First-principles data

crystal  symmetry  case  method  result
ZrTa2Fe3  P4/mmm  in the ferromagnetic phase  LDA (VWN)  magnetization M 0.29 Bohr magnetons per atom
Cs2NaNbOF5  I4mm  -  DFT (PBEsol)  volume 16.9 A^3/atom
CsRb3P2Br10  Pmm2  at 0.5 GPa  DD-PBE0+SOC  computed energy gap 4.16 eV
Pb4MgS3Se2  I4mm  -  DFT (r2SCAN)  m_e* 0.28 m₀